First-principles data

r²SCAN gives an In atom (bonded to 6 O; to 5 O without the defect; 2.53 Å from the defect) at interstitial H (charge -1; as a hydroxyl; nearest metals In at 2.5 Å, In at 2.7 Å, In at 2.8 Å, In at 3.2 Å and In at 3.3 Å) in amorphous oxide with a metal composition of In:Ga:Zn = 4:1:1 (remark: not checked against measurements; a learned potential made the glass; metals trap two of the electrons, and in HSE06 such forms are almost never as stable as charge +1; includes a lasting rearrangement of the glass; without the cell's charged background, about 0.2 eV higher per unit of positive charge; with the core hole its sign may differ) an initial-state In 1s binding-energy shift (relative to its element's mean in the defect-free film) of 0.07 eV and an initial-state In 1s binding-energy shift (relative to the same atom without the defect) of -0.18 eV. r²SCAN gives an In atom (bonded to 6 O; to 5 O without the defect; 3.86 Å from the defect) at an O vacancy (charge +2; the missing O was bonded to 1 In, 2 Ga and 1 Zn; nearest metals Zn at 2.2 Å, Ga at 2.3 Å, Ga at 2.4 Å, In at 2.5 Å and Zn at 3.4 Å) in amorphous oxide with a metal composition of In:Ga:Zn = 3:1:2 (remark: not checked against measurements; a learned potential made the glass; without the cell's charged background, about 0.2 eV higher per unit of positive charge; with the core hole its sign may differ) an initial-state In 1s binding-energy shift (relative to its element's mean in the defect-free film) of 0.34 eV and an initial-state In 1s binding-energy shift (relative to the same atom without the defect) of 0.10 eV. r²SCAN gives an In atom (with a share of the trapped electrons; neighbours O at 2.17, 2.19, 2.20, 2.27 and 2.38 Å; nearest metal Zn at 2.71 Å; 2.01 Å from the defect) at an O vacancy holding one H (charge -1; as H on metal; the missing O was bonded to 1 In, 1 Ga and 2 Zn; nearest metals Ga at 1.5 Å, Zn at 1.9 Å, In at 2.0 Å, Zn at 2.7 Å and Zn at 2.8 Å) in amorphous In-Ga-Zn oxide (In:Ga:Zn = 5:1:6) (remark: not checked against measurements; a learned potential made the glass; it may ionize in a larger cell; metals trap two of the electrons, and in HSE06 such forms are almost never as stable as charge +1; without the cell's charged background, about 0.2 eV higher per unit of positive charge; with the core hole its sign may differ) an initial-state In 1s binding-energy shift (relative to its element's mean in the defect-free film) of 0.31 eV and an initial-state In 1s binding-energy shift (relative to the same atom without the defect) of 0.39 eV. r²SCAN gives an In atom (bonded to 6 O and 1 H; to 6 O without the defect; 2.32 Å from the defect) at interstitial H (charge -1; as H on metal; nearest metals In at 1.8 Å, In at 2.3 Å, Ga at 2.4 Å, Ga at 2.6 Å and Ga at 2.9 Å) in amorphous indium gallium oxide with an atomic In:Ga ratio of 3:1 (remark: not checked against measurements; a learned potential made the glass; it may ionize in a larger cell; usually not the lowest form at this charge; without the cell's charged background, about 0.2 eV higher per unit of positive charge; with the core hole its sign may differ) an initial-state In 1s binding-energy shift (relative to its element's mean in the defect-free film) of 0.03 eV and an initial-state In 1s binding-energy shift (relative to the same atom without the defect) of 0.04 eV. r²SCAN gives an In atom (bonded to 5 O; 2.45 Å from the defect) at an O vacancy (charge 0; the missing O was bonded to 4 In; nearest metals In at 1.9 Å, In at 2.0 Å, In at 2.4 Å, In at 2.5 Å and In at 3.6 Å) in amorphous In2O3 (remark: not checked against measurements; a learned potential made the glass; it may ionize in a larger cell; with the core hole its sign may differ) an initial-state In 1s binding-energy shift (relative to its element's mean in the defect-free film) of 0.51 eV and an initial-state In 1s binding-energy shift (relative to the same atom without the defect) of 0.25 eV. r²SCAN predicts that an In atom (with a share of the trapped electrons; neighbours O at 2.20, 2.23, 2.25 and 2.28 Å; nearest metal Zn at 2.56 Å; 2.7 Å from the defect) at interstitial H (charge -1; as a hydroxyl; nearest metals Zn at 2.5 Å, Zn at 2.7 Å, In at 2.7 Å, In at 3.0 Å and In at 3.0 Å) in amorphous In-Zn oxide (In:Zn = 2:1) (remark: not checked against measurements; a learned potential made the glass; the structure isn't a minimum in HSE06; it may ionize in a larger cell; metals trap two of the electrons, and in HSE06 such forms are almost never as stable as charge +1; includes a lasting rearrangement of the glass; without the cell's charged background, about 0.2 eV higher per unit of positive charge; with the core hole its sign may differ) has an initial-state In 1s binding-energy shift (relative to its element's mean in the defect-free film) of 0.14 eV and an initial-state In 1s binding-energy shift (relative to the same atom without the defect) of -0.17 eV. r²SCAN gives an In atom (bonded to 5 O and 1 H; to 5 O without the defect; 1.89 Å from the defect) at interstitial H (charge -1; as H on metal; nearest metals In at 1.9 Å, In at 1.9 Å, Zn at 2.3 Å, In at 2.7 Å and Ga at 3.3 Å) in amorphous oxide with a metal composition of In:Ga:Zn = 3:2:1 (remark: not checked against measurements; a learned potential made the glass; usually not the lowest form at this charge; without the cell's charged background, about 0.2 eV higher per unit of positive charge; with the core hole its sign may differ) an initial-state In 1s binding-energy shift (relative to its element's mean in the defect-free film) of -0.01 eV and an initial-state In 1s binding-energy shift (relative to the same atom without the defect) of -0.08 eV. r²SCAN predicts that an In atom (bonded to 5 O; 3.88 Å from the defect) at an O vacancy with one H 4.3 Å away (charge +1; as H on metal; the missing O was bonded to 3 Ga and 1 Zn; the metals nearest to the vacant site are Ga at 2.1 Å, Zn at 2.2 Å, Ga at 2.4 Å, Ga at 2.5 Å and Ga at 3.1 Å) in low-density a-InGaZnO₄ (ρ = 5.53 g/cm³) (remark: not checked against measurements; a learned potential made the glass; the structure isn't a minimum in HSE06; without the cell's charged background, about 0.2 eV higher per unit of positive charge; with the core hole its sign may differ) has an initial-state In 1s binding-energy shift (relative to its element's mean in the defect-free film) of -0.10 eV and an initial-state In 1s binding-energy shift (relative to the same atom without the defect) of 0.29 eV. r²SCAN predicts that an In atom (bonded to 5 O and 1 H; to 5 O without the defect; 2.45 Å from the defect) at interstitial H (charge -1; as H on metal; nearest metals Ga at 1.7 Å, In at 1.9 Å, In at 2.4 Å, Ga at 2.9 Å and Ga at 3.4 Å) in amorphous In-Ga oxide (In:Ga = 1:2) (remark: not checked against measurements; a learned potential made the glass; usually not the lowest form at this charge; without the cell's charged background, about 0.2 eV higher per unit of positive charge; with the core hole its sign may differ) has an initial-state In 1s binding-energy shift (relative to its element's mean in the defect-free film) of 0.48 eV and an initial-state In 1s binding-energy shift (relative to the same atom without the defect) of -0.07 eV. r²SCAN gives an In atom (bonded to 5 O; 3.61 Å from the defect) at an O vacancy (charge +2; the missing O was bonded to 2 Ga and 1 Zn; nearest metals Ga at 2.5 Å, Zn at 2.7 Å, Ga at 2.7 Å, Ga at 2.9 Å and Ga at 3.1 Å) in amorphous oxide with a metal composition of In:Ga:Zn = 1:2:1 (remark: not checked against measurements; a learned potential made the glass; without the cell's charged background, about 0.2 eV higher per unit of positive charge; with the core hole its sign may differ) an initial-state In 1s binding-energy shift (relative to its element's mean in the defect-free film) of -0.39 eV and an initial-state In 1s binding-energy shift (relative to the same atom without the defect) of 0.03 eV. r²SCAN gives an In atom (bonded to 6 O; 3.45 Å from the defect) at an O vacancy holding one H (charge +1; as H on metal; the missing O was bonded to 3 In and 1 Zn; nearest metals In at 2.0 Å, Zn at 2.3 Å, In at 2.4 Å, In at 2.5 Å and Zn at 2.8 Å) in amorphous In-Ga-Zn oxide (In:Ga:Zn = 2:1:3) (remark: not checked against measurements; a learned potential made the glass; without the cell's charged background, about 0.2 eV higher per unit of positive charge; with the core hole its sign may differ) an initial-state In 1s binding-energy shift (relative to its element's mean in the defect-free film) of 0.08 eV and an initial-state In 1s binding-energy shift (relative to the same atom without the defect) of -0.03 eV. r²SCAN predicts that an In atom (neighbours O at 2.05, 2.06, 2.11, 2.15 and 2.30 Å; nearest metal In at 3.30 Å; 3.4 Å from the defect) at interstitial H (charge +1; as a hydroxyl; nearest metals Ga at 2.4 Å, In at 2.6 Å, In at 2.8 Å, In at 2.9 Å and Zn at 3.2 Å) in amorphous oxide with a metal composition of In:Ga:Zn = 10:1:1 (remark: not checked against measurements; a learned potential made the glass; includes a lasting rearrangement of the glass; without the cell's charged background, about 0.2 eV higher per unit of positive charge; with the core hole its sign may differ) has an initial-state In 1s binding-energy shift (relative to its element's mean in the defect-free film) of -0.20 eV and an initial-state In 1s binding-energy shift (relative to the same atom without the defect) of -0.36 eV. r²SCAN gives an In atom (neighbours O at 2.07, 2.08, 2.23, 2.23, 2.29 and 2.32 Å; nearest metal Ga at 3.00 Å; 2.61 Å from the defect) at interstitial H (charge +1; as a hydroxyl; nearest metals Ga at 2.5 Å, In at 2.6 Å, In at 2.6 Å, In at 2.8 Å and Zn at 3.2 Å) in amorphous In-Ga-Zn oxide (In:Ga:Zn = 2:3:1) (remark: not checked against measurements; a learned potential made the glass; includes a lasting rearrangement of the glass; without the cell's charged background, about 0.2 eV higher per unit of positive charge; with the core hole its sign may differ) an initial-state In 1s binding-energy shift (relative to its element's mean in the defect-free film) of 0.07 eV and an initial-state In 1s binding-energy shift (relative to the same atom without the defect) of 0.29 eV. r²SCAN gives an In atom (bonded to 5 O; 3.91 Å from the defect) at interstitial H (charge +1; as a hydroxyl; nearest metals In at 2.6 Å, In at 2.8 Å, In at 2.9 Å, In at 2.9 Å and In at 3.1 Å) in amorphous indium zinc oxide with an atomic In:Zn ratio of 5:1 (remark: not checked against measurements; a learned potential made the glass; without the cell's charged background, about 0.2 eV higher per unit of positive charge; with the core hole its sign may differ) an initial-state In 1s binding-energy shift (relative to its element's mean in the defect-free film) of -0.10 eV and an initial-state In 1s binding-energy shift (relative to the same atom without the defect) of -0.12 eV. r²SCAN predicts that an In atom (bonded to 5 O; 2.69 Å from the defect) (the lower in shift of 2 such) at interstitial H (charge +1; as a hydroxyl; nearest metals Zn at 2.4 Å, Zn at 2.5 Å, In at 2.6 Å, In at 2.7 Å and In at 2.7 Å) in amorphous In-Zn oxide (In:Zn = 1:3) (remark: not checked against measurements; a learned potential made the glass; without the cell's charged background, about 0.2 eV higher per unit of positive charge; with the core hole its sign may differ) has an initial-state In 1s binding-energy shift (relative to its element's mean in the defect-free film) of 0.09 eV and an initial-state In 1s binding-energy shift (relative to the same atom without the defect) of 0.10 eV. r²SCAN predicts that an In atom (neighbours O at 2.15, 2.18, 2.18 and 2.25 Å; H at 1.68 Å; nearest metal Ga at 2.84 Å; 1.68 Å from the defect) at an O vacancy holding one H (charge -1; as H on metal; the missing O was bonded to 1 In and 2 Ga; nearest metals Ga at 1.4 Å, Ga at 1.6 Å, In at 2.4 Å, Ga at 2.8 Å and Ga at 3.4 Å) in amorphous indium gallium oxide with an atomic In:Ga ratio of 1:5 (remark: not checked against measurements; a learned potential made the glass; metals trap two of the electrons, and in HSE06 such forms are almost never as stable as charge +1; without the cell's charged background, about 0.2 eV higher per unit of positive charge; with the core hole its sign may differ) has an initial-state In 1s binding-energy shift (relative to its element's mean in the defect-free film) of 0.03 eV and an initial-state In 1s binding-energy shift (relative to the same atom without the defect) of 0.22 eV. r²SCAN gives an In atom (neighbours O at 2.04, 2.07, 2.08, 2.29 and 2.35 Å; nearest metal Zn at 3.09 Å; 2.56 Å from the defect) at an O vacancy (charge +2; the missing O was bonded to 2 In and 2 Zn; nearest metals In at 2.1 Å, Zn at 2.4 Å, In at 2.6 Å, Zn at 2.8 Å and Zn at 2.8 Å) in amorphous In-Ga-Zn oxide (In:Ga:Zn = 5:1:3) (remark: not checked against measurements; a learned potential made the glass; includes a lasting rearrangement of the glass; without the cell's charged background, about 0.2 eV higher per unit of positive charge; with the core hole its sign may differ) an initial-state In 1s binding-energy shift (relative to its element's mean in the defect-free film) of -0.01 eV and an initial-state In 1s binding-energy shift (relative to the same atom without the defect) of 0.40 eV. r²SCAN predicts that an In atom (bonded to 6 O; 3.96 Å from the defect) at an O vacancy holding one H (charge -1; as H on metal; the missing O was bonded to 2 In and 1 Ga; nearest metals In at 1.6 Å, Ga at 1.8 Å, In at 2.2 Å, In at 3.5 Å and In at 3.5 Å) in amorphous indium gallium oxide with an atomic In:Ga ratio of 2:1 (remark: not checked against measurements; a learned potential made the glass; it may ionize in a larger cell; metals trap two of the electrons, and in HSE06 such forms are almost never as stable as charge +1; without the cell's charged background, about 0.2 eV higher per unit of positive charge; with the core hole its sign may differ) has an initial-state In 1s binding-energy shift (relative to its element's mean in the defect-free film) of -0.13 eV and an initial-state In 1s binding-energy shift (relative to the same atom without the defect) of 0.11 eV. r²SCAN predicts that an In atom (bonded to 6 O; 2.65 Å from the defect) at interstitial H (charge -1; as a hydroxyl; nearest metals In at 2.6 Å, Zn at 2.6 Å, Zn at 2.6 Å, In at 2.7 Å and In at 2.8 Å) in amorphous oxide with a metal composition of In:Ga:Zn = 2:1:2 (remark: not checked against measurements; a learned potential made the glass; it may ionize in a larger cell; metals trap two of the electrons, and in HSE06 such forms are almost never as stable as charge +1; without the cell's charged background, about 0.2 eV higher per unit of positive charge; with the core hole its sign may differ) has an initial-state In 1s binding-energy shift (relative to its element's mean in the defect-free film) of -0.16 eV and an initial-state In 1s binding-energy shift (relative to the same atom without the defect) of -0.44 eV. r²SCAN gives an In atom (bonded to 5 O; 3.99 Å from the defect) at an O vacancy holding one H (charge -1; as H on metal; the missing O was bonded to 2 In and 2 Zn; nearest metals Zn at 1.7 Å, In at 1.9 Å, Zn at 2.2 Å, In at 2.4 Å and Zn at 3.3 Å) in amorphous In-Ga-Zn oxide (In:Ga:Zn = 3:1:1) (remark: not checked against measurements; a learned potential made the glass; it may ionize in a larger cell; metals trap two of the electrons, and in HSE06 such forms are almost never as stable as charge +1; without the cell's charged background, about 0.2 eV higher per unit of positive charge; with the core hole its sign may differ) an initial-state In 1s binding-energy shift (relative to its element's mean in the defect-free film) of 0.15 eV and an initial-state In 1s binding-energy shift (relative to the same atom without the defect) of -0.16 eV. r²SCAN predicts that an In atom (bonded to 5 O; 3.73 Å from the defect) at an O vacancy with one H 4.0 Å away (charge -1; as H on metal; the missing O was bonded to 2 Ga and 2 Zn; the metals nearest to the vacant site are Ga at 1.3 Å, Zn at 1.8 Å, Zn at 2.0 Å, Zn at 3.1 Å and Ga at 3.6 Å) in amorphous oxide with a metal composition of In:Ga:Zn = 1:3:6 (remark: not checked against measurements; a learned potential made the glass; metals trap two of the electrons, and in HSE06 such forms are almost never as stable as charge +1; includes a lasting rearrangement of the glass; without the cell's charged background, about 0.2 eV higher per unit of positive charge; with the core hole its sign may differ) has an initial-state In 1s binding-energy shift (relative to its element's mean in the defect-free film) of 0.15 eV and an initial-state In 1s binding-energy shift (relative to the same atom without the defect) of 0.10 eV. r²SCAN gives an In atom (bonded to 6 O; 3.59 Å from the defect) at an O vacancy with one H 3.2 Å away (charge -1; as H on metal; the missing O was bonded to 1 In and 2 Ga; the metals nearest to the vacant site are In at 1.7 Å, Ga at 1.7 Å, Ga at 2.2 Å, Ga at 2.6 Å and Ga at 3.5 Å) in amorphous indium gallium oxide with an atomic In:Ga ratio of 1:1 (remark: not checked against measurements; a learned potential made the glass; metals trap two of the electrons, and in HSE06 such forms are almost never as stable as charge +1; includes a lasting rearrangement of the glass; without the cell's charged background, about 0.2 eV higher per unit of positive charge; with the core hole its sign may differ) an initial-state In 1s binding-energy shift (relative to its element's mean in the defect-free film) of -0.27 eV and an initial-state In 1s binding-energy shift (relative to the same atom without the defect) of -0.04 eV. r²SCAN predicts that an In atom (bonded to 6 O; 3.43 Å from the defect) at an O vacancy holding one H (charge -1; as H on metal; the missing O was bonded to 2 In and 1 Ga; nearest metals In at 1.8 Å, In at 1.8 Å, Ga at 2.1 Å, In at 3.1 Å and Ga at 3.2 Å) in amorphous oxide with a metal composition of In:Ga:Zn = 4:2:3 (remark: not checked against measurements; a learned potential made the glass; it may ionize in a larger cell; metals trap two of the electrons, and in HSE06 such forms are almost never as stable as charge +1; without the cell's charged background, about 0.2 eV higher per unit of positive charge; with the core hole its sign may differ) has an initial-state In 1s binding-energy shift (relative to its element's mean in the defect-free film) of 0.01 eV and an initial-state In 1s binding-energy shift (relative to the same atom without the defect) of 0.04 eV. r²SCAN gives an In atom (bonded to 5 O; to 6 O without the defect; 2.88 Å from the defect) at an O vacancy (charge +2; the missing O was bonded to 2 In and 2 Zn; nearest metals Zn at 2.2 Å, Zn at 2.2 Å, Ga at 2.7 Å, In at 2.8 Å and In at 2.9 Å) in amorphous oxide with a metal composition of In:Ga:Zn = 1:1:4 (remark: not checked against measurements; a learned potential made the glass; without the cell's charged background, about 0.2 eV higher per unit of positive charge; with the core hole its sign may differ) an initial-state In 1s binding-energy shift (relative to its element's mean in the defect-free film) of 0.18 eV and an initial-state In 1s binding-energy shift (relative to the same atom without the defect) of 0.37 eV.